Calculated properties

H-passivated Si(111) surface with one H bonded to each top-layer Si, band of the N-C stretch of CH2 bonded to C and N (mixed with the N-C stretch of CH3 bonded to N; skeletal bend at Hf bonded to three N and Si; 3 modes per cell) at the reacting site after the step Si-H* + Hf(NEtMe)4 → Si-Hf(NEtMe)3* + HNEtMe, cell area 1.2 nm² by DFT-PBEsol (remark: the product may have lower forms) => intensity-weighted mean harmonic frequency 1166 cm⁻¹
gaseous Pb(OH)⁻, triplet, anion of: hydroxolead by ωB97X-D3(BJ) => harmonic frequency 1 of 3 (lowest to highest) 416 cm⁻¹, harmonic frequency 2 of 3 (lowest to highest) 671 cm⁻¹, harmonic frequency 3 of 3 (lowest to highest) 3882 cm⁻¹
α-cristobalite SiO2(101) surface with 4.9 single silanol groups per nm², band of the antisymmetric C-H stretch of CH2 bonded to C and Si (mixed with the antisymmetric C-H stretch of CH2 bonded to two C; one mode per cell) at the reacting site after the step O-H* + Si(nPr)Cl3 → O-Si(nPr)Cl2* + HCl, cell area 1.6 nm² by rev-vdW-DF2 (remark: such values missed their lab check in r2SCAN+rVV10; the product may have lower forms) => ω_harm 2957 cm⁻¹
2H-molybdenum disulfide in P63/mmc, N dopant on a S site complexed with a missing S atom, 2H polytype, at the measured lattice, charge +1, C3v symmetry, local vibrational mode: the highest of 2, 2-fold degenerate by DFT-r2SCAN (remark: the structure may be metastable in r2SCAN) => harmonic vibrational wavenumber 705 cm⁻¹, harmonic frequency from the reduced set of displacements used to compare functionals 707 cm⁻¹, harmonic vibrational frequency with the defect's ¹⁴N replaced by ¹⁵N 683 cm⁻¹
gaseous RuO3, name: ruthenium trioxide by ωB97X-D3(BJ) => harmonic frequency 1 of 6 (lowest to highest) 136 cm⁻¹, harmonic frequency 2 of 6 (lowest to highest) 327 cm⁻¹, harmonic frequency 3 of 6 (lowest to highest) 329 cm⁻¹, harmonic frequency 4 of 6 (lowest to highest) 1026 cm⁻¹, harmonic frequency 5 of 6 (lowest to highest) 1026 cm⁻¹, harmonic frequency 6 of 6 (lowest to highest) 1057 cm⁻¹
Ge(100)-(2×1) with 0.5 ML OH and 0.5 ML H (one of each on every dimer, OH all on one side of the row), band of the antisymmetric Hf-N stretch of N bonded to two C and Hf (mixed with the rock of CH3 bonded to N; one mode per cell) at the reacting site after the step O-H* + Hf(NMe2)4 → O-Hf(NMe2)3* + HNMe2, cell area 1.3 nm² by DFT-PBEsol (remark: the product may have lower forms) => ω_harm 528 cm⁻¹
bixbyite In2O3 in Ia-3, C on O's site next to interstitial H, charge +1, C1 symmetry, local vibrational mode: the highest of 6, mainly a stretch of C-H by RPBE at r2SCAN's lattice => harmonic vibrational wavenumber 2837 cm⁻¹
bare W(110), band of the up-and-down vibration of H bonded to three W (mixed with the in-plane vibration of H bonded to three W; one mode per cell) at the reacting site before the step Cl* + H* → HCl (earlier: HCl dissociates at a bond to H), 1.1 nm² cell by rev-vdW-DF2 (remark: such values missed their lab check in r2SCAN+rVV10) => ω_harm 1216 cm⁻¹
monoclinic gallium oxide, N dopant on an O site, charge -1, at a 4-fold site of O, Cs symmetry, local vibrational mode: the only one, mainly a stretch of Ga-N by PBEsol at r2SCAN's lattice (remark: its lab check passed, but had no case like this; may lie within the host's longitudinal optical band) => harmonic vibrational wavenumber 818 cm⁻¹
gaseous Pt(CO), name: carbonylplatinum by ωB97X-D3(BJ) => harmonic frequency 1 of 4 (lowest to highest) 400 cm⁻¹, harmonic frequency 2 of 4 (lowest to highest) 401 cm⁻¹, harmonic frequency 3 of 4 (lowest to highest) 569 cm⁻¹, harmonic frequency 4 of 4 (lowest to highest) 2160 cm⁻¹
OH-terminated α-Al2O3(0001) with 15.3 bridging OH nm⁻², band of the O-C stretch of CH3 bonded to O (mixed with the bend of OH bonded to two Al and Hf; one mode per cell) at the reacting site after the step O-H* + Hf(MeCp)2Me(OMe) → O-Hf(MeCp)2(OMe)* + CH4, cell area 1.4 nm² by DFT-PBEsol (remark: such values missed their lab check in r2SCAN+rVV10; the product may have lower forms) => ω_harm 1119 cm⁻¹
bare AlN(10-10), band of the Mo-Cl stretch of Cl bonded to Mo (mixed with the motion of the slab's own bonds; one mode per cell) at the reacting site after the step MoO2Cl2 → MoO2Cl* + Cl*, cell area 0.9 nm² by DFT-PBEsol (remark: the product may have lower forms; less sure, as it couples to atoms that were held) => ω_harm 411 cm⁻¹
alpha-gallium nitride, missing Ga atom complexed with the H interstitial, charge -2, Cs symmetry, local vibrational mode: the highest of 4, mainly a stretch of N-H by HSE06 at r2SCAN's lattice => harmonic vibrational wavenumber 3302 cm⁻¹
β-Si3N4(0001) functionalized with NH2 at 6.0/nm² and NH at 6.0/nm², band of the N-H stretch of weakly hydrogen-bonded NH bonded to two Si (mixed with the antisymmetric N-H stretch of NH2 bonded to Hf and Si; one mode per cell) at the reacting site after the step N-H* + Hf(NEtMe)4 → N-Hf(NEtMe)3* + HNEtMe, cell area 1.5 nm² by r2SCAN+rVV10 (remark: such values missed their lab check in r2SCAN+rVV10; the product may have lower forms) => ω_harm 3519 cm⁻¹, harmonic band position after H → D exchange 2573 cm⁻¹
(-111) facet of monoclinic HfO2 hydroxylated to 2.3 terminal and 2.3 bridging OH sites per nm², band of the O-H stretch of OH bonded to Hf (3 modes per cell), cell area 1.3 nm² by r2SCAN+rVV10 (remark: such values missed their lab check in r2SCAN+rVV10) => intensity-weighted mean harmonic frequency 3814 cm⁻¹, anharmonic wavenumber estimated from a Morse potential 3627 cm⁻¹, harmonic band position after H → D exchange 2775 cm⁻¹
clean Si0.75Ge0.25(001)-2×1, band of the symmetric stretch of H bonded to two Si (one mode per cell) at the reacting site after the step Si2H6(g) → Si2H5* + H* (at the two atoms of one dimer (bare Si and bare Si)), 2.4 nm² cell by r2SCAN+rVV10 (remark: the product may have lower forms) => ω_harm 1002 cm⁻¹, harmonic band position after H → D exchange 719 cm⁻¹